Simulation summary

Task: estimate the DFT (r2SCAN) result for Cd substituting for Si in reidite (ZrSiO4) in I41/a (1 in 8).
Answer: unit-cell parameter a 4.813 angstrom, cell length c 10.58 angstrom, average bond length at the dopant site (4 nearest neighbors) 2.066 angstrom and per-atom volume change ΔV/V_0 3.553 %